Computed values

LaLiO2 (R-3m, rhombohedral)
functional: DFT-PBEsol
total (electronic + ionic) dielectric constant: 14

stannite CdAg2GeSe4 (I-42m, tetragonal)
functional: PET-MAD-S 1.6+D3(BJ) (machine-learned potential)
atomic volume: 26 Å3/atom

SrSiO3 (Pm-3m), +3% uniaxial strain along [110]
functional: HSE06+BSE
index of refraction at 589 nm (excitons included): 2.003
experimental value: unstrained SrSiO3 (amorphous): refractive index 1.633 (at 589 nm)

Pt3S2Se4 (P-3m1, trigonal)
functional: rVV10
atomic volume: 21 Å3/atom